Ru₂CaAs₂ (space group I4/mmm) by DFT-r2SCAN -> cell length a 4.183 Å, c-axis lattice parameter 10.37 Å, ρ 7.179 g cm⁻³, avg. NN distance r_NN 2.585 Å, minimum interatomic distance 2.414 Å
BiSr₂F₂ (space group I4/mmm) by PET-MAD-S 1.6 (machine-learned potential) -> lowest Γ-point phonon frequency excluding acoustic modes (imaginary reported as negative) 69.76 cm⁻¹
CuRuMo₂ (space group P4mm), (110) surface, film thickness 6.7 Å by DFT-PBEsol -> mean density of states in a window of roughly ±0.2 eV centred on E_F 1.148 states/eV per atom
SnZnCs₂Te₄ (space group I-42m) by PET-MAD-S 1.6 (machine-learned potential) -> lowest Γ-point phonon frequency excluding acoustic modes (imaginary reported as negative) 40.14 cm⁻¹
TiLaGe (space group P4/nmm), (100) surface, film thickness 8.2 Å by HSE12s -> net magnetization 0.36 Bohr magnetons per atom
Y3Sc2InN6 (space group C2/m), (100) surface, 10.0 Å film by DFT-r2SCAN -> valence band maximum below the vacuum level 3.25 eV
AgLaCs₂I₆ (space group P-3m1), (10-10) surface, film thickness 14.5 Å by DFT-HSE06 -> electron affinity (EA) 2.21 eV
MoV₃ (space group Fm-3m), (110) surface, film thickness 6.4 Å by DFT-HSE06 -> calculated bandgap 0.00 eV
Ag₂Au₉Pd (space group P4/mmm), neutral silver vacancy defect (Vac(Ag)), supercell size: 24 atoms by vdW-DF2 -> mean density of states in a window of roughly ±0.4 eV centred on E_F 0.310 states/eV per atom
Mn₇BiO₁₂ (space group Cm), neutral manganese vacancy defect (Vac(Mn)) (site 3 of 5), supercell size: 40 atoms by DFT-PBEsol -> mean density of states in a window of roughly ±0.4 eV centred on E_F 0.270 states/eV per atom, spin polarisation in the vicinity of the Fermi level 43.02 %, M_tot per cell 48.98 Bohr magnetons, largest on-site spin moment 3.471 Bohr magnetons
AlAu₂Pd₃ (space group Cmmm) by DFT-PBEsol -> formation energy -0.47 eV/atom
V3Al (space group P4/mmm), Ti substituting for V (9-fold site), 1 in 24 by DFT-r2SCAN -> substitutional energy -0.12 eV
ZrRhCuIn, (110) film, about 9 Å thick, with Ag for the outermost Cu by DFT-HSE06 -> workfunction 4.07 eV
Sn₃PdSr (space group I4mm), neutral tin vacancy defect (Vac(Sn)) (9-fold site), supercell size: 25 atoms by DFT-r2SCAN -> mean density of states in a window of roughly ±0.4 eV centred on E_F 0.354 states/eV per atom
MoW₂Ta₂S₁₀ (space group Cm), isolated sheet, 2 monolayers by HSE06+D3(BJ) (remark: doubtful) -> electron affinity (EA) 5.67 eV
Mg2CdHgSe4 (space group Cm), (010) surface, 4.3 Å film by DFT-HSE06 -> electron affinity (EA) 3.48 eV
Ca2ScCu9 (space group C2/m), (100) surface, 12.2 Å film by MACE-MPA-0 (machine-learned potential) -> surface energy σ 0.90 J/m^2
Ni₅Fe₄ (space group I4/mmm), (100) surface, film thickness 15.0 Å by DFT-PBEsol -> net magnetization 1.56 Bohr magnetons per atom
InTi₂N MAX phase, substitutional niobium impurity at the indium site (Nb(In)), site fraction 1/8 by DFT-HSE06 -> substitutional energy 0.61 eV
Au₅Hf (space group Cmmm), (010) surface, film thickness 18.1 Å by vdW-DF-C09 -> mean density of states in a window of roughly ±0.2 eV centred on E_F 0.487 states/eV per atom
Zn5S2SeTe2 (space group R3m), (11-20) surface, 4.0 Å film by DFT-HSE06 -> electron affinity (EA) 2.69 eV
Ir₂MgO₆ (space group P4₂/mnm), (001) surface, film thickness 9.3 Å by DFT-r2SCAN -> surface energy σ 2.39 J/m^2
SnKFBr₂ (space group P2₁/m) by vdW-DF2 -> direction-averaged hole mass m_h (harmonic mean) 1.048 m₀
ZnHgCd₂S₄ (space group P-4m2), neutral zinc vacancy defect (Vac(Zn)), supercell size: 32 atoms by mTASK -> calculated maximum gap around the Fermi energy 2.140 eV, calculated energy gap between occupied and unoccupied states 0.000 eV